{"compound": "monoclinic HfO2", "space_group": "P21/c", "system": "interstitial N, net spin 0 μB at charge -1 and 1 μB at charge -2", "method": "HSE06 + one-dimensional multiphonon theory", "remark": "one charge is never the lowest (negative U); the carrier changes its orbital on the way; one vibration describes it poorly; from an extrapolated curve; such values missed their lab check badly, and real capture can be far faster", "direct non-radiative multiphonon capture cross-section for electrons at room temperature, defect initially in charge state -1 [cm²]": 1.3e-24, "direct non-radiative multiphonon capture cross-section for electrons at 450 K, defect initially in charge state -1 [cm²]": 3.2e-22, "electron capture coefficient Cn at room temperature by direct multiphonon capture, initial charge state -1 [cm³/s]": 1.2e-17}
{"compound": "bond-breaking step that turns adsorbed SiCl2I into adsorbed SiCl2 plus iodine adatom on Co/Si-terminated CoSi(100)", "method": "optB88-vdW//rev-vdW-DF2", "remark": "not checked against measurements", "ΔEr (each adsorbed species calculated separately) [eV]": 0.19}
{"compound": "Cl substituting for Si at the metastable form of the coincidence interface of Si-terminated NiSi2(111) with O-terminated α-quartz SiO2(0001)", "system": "one solute atom per 0.88 nm², matched at 7:4 surface cells, rotated by 19.1°, SiO2 strained by 2.4% and 2.4%", "method": "GGA-PBEsol", "remark": "not checked against measurements; an idealized interface, with no sites tried inside the SiO2; the partner has distorted; the clean interface may be only metastable; the solute relaxes over 1 Å off that site", "E_seg at the most stable segregation site, relative to a substitutional site in bulk NiSi2 (negative if bound) [eV]": -3.00}
{"compound": "dissociation of adsorbed Mo(CH3)Cl2 into adsorbed Mo(CH3)Cl and Cl on Mo(110)", "method": "rev-vdW-DF2", "remark": "this method missed its lab check", "forward activation barrier from the adsorbed reactant [eV]": 0.12}